Calculated properties

Cs-Li-Sn compound Cs3LiSn4 (Cmcm, no. 63); r²SCAN; E_form -0.4 eV per atom
Mn2O5 (manganese oxide) (Cmmm, no. 65); r2SCAN+U (remark: the magnetic order is undecided); magnetic moment per atom 0.0 μ_B/atom
K2LiIrF6 (potassium lithium iridium fluoride) (Fm-3m, no. 225); r²SCAN; magnetic moment per atom 0.0 μ_B/atom
Na2CoFe2O5 (sodium cobalt iron oxide) (P21, no. 4); r²SCAN; magnetic moment per atom 0.0 μ_B/atom